Calculated properties

| Compound | Space group | System | Functional | Remark | ΔEf [eV per atom] |
|---|---|---|---|---|---|
| trigonal TaMoSi2C4 | P3m1, trigonal | - | PBEsol | - | 0.12 |
| cubic YGaO3 | Pm-3m, cubic | - | LDA | - | -2.78 |
| monoclinic VPtS2Se2 | Pm, monoclinic | - | PET-OMat-S (machine-learned potential) | doubtful: it includes the strain energy of another functional's geometry | -0.49 |
| tetragonal NiPd2Fe | P4/mmm, tetragonal | - | HSE06 | doubtful: it includes the strain energy of another functional's geometry | -0.30 |
| AlB4NP4 | R3m | - | SCAN+rVV10 | - | -0.20 |
| orthorhombic Ni4Cu3Ag2 | Imm2, orthorhombic | - | mBEEF | doubtful: it includes the strain energy of another functional's geometry | 0.19 |
| HgMg5Se4Te2 | P3m1 | - | WC | - | -0.95 |
| SnMoS4 | Cm | - | SevenNet-0 (machine-learned potential) | doubtful: it includes the strain energy of another functional's geometry | -0.42 |
| tetragonal TaTi4W5 | P4/mmm, tetragonal | - | r²SCAN+D3(BJ)+SOC | - | 0.09 |
| rhombohedral Cd2Zn3SSe4 | R3m, rhombohedral | - | PBEsol+D3(BJ) | - | -0.53 |
| hexagonal Zr6GeBi2 | P-62m, hexagonal | P-62m site ordering, fraction of unlike pairs = 42% | MACE-MPA-0 (machine-learned potential) | - | -0.39 |
| tetragonal strontium metatantalate | P4/mmm, tetragonal | - | MACE-MPA-0 (machine-learned potential) | - | -3.18 |